Crystal	Space group	Method	Remark	Result
perovskite ScNdO3	-	derived from DFT (r2SCAN)	4f levels left out	starting DFT (r2SCAN) gap for G0W0 4.92 eV
Co6La12Ge	Im-3	r2SCAN meta-GGA	-	ρ_calc 6.71 g/cm3; E_compound − E_competing phases 93 meV atom⁻¹; cohesive energy per atom 4.26 eV per atom; Fermi-level density of states 0.64 per eV per atom
NaKSO4	P3m1	r2SCAN meta-GGA	-	bulk modulus B 40 GPa
AgRh2S4	Fd-3m	HSE06 hybrid DFT	-	calculated band gap Eg 0.0 eV